Simulation summary

Within HSE, C<sub>S</sub> in Zn<sub>4</sub>SeS<sub>3</sub> [P-43m, No. 215] (an ordered alloy) is found to have a d<sub>NN</sub>(C–S) at q = +3 of 1.77 Å, an off-center distance of the C dopant, charge state +3 of 2.33 Å, a d<sub>NN</sub>(C–S) at q = +2 of 1.71 Å, an off-center distance of the C dopant, charge state +2 of 1.22 Å, a d<sub>NN</sub>(C–S) at q = +1 of 1.79 Å and an off-center distance of the C dopant, charge state +1 of 1.19 Å.